First-principles data

formula  symmetry  method  remark  result
MgIn<sub>2</sub>Se<sub>2</sub>Te<sub>2</sub>  P1  PBEsol  doubtful  ε<sub>s</sub> 11.4
NaIn<sub>3</sub>Sb<sub>2</sub>Te<sub>2</sub>  P-4m2  SevenNet-0 (machine-learned potential)  -  atomic volume 38.4 Å3/atom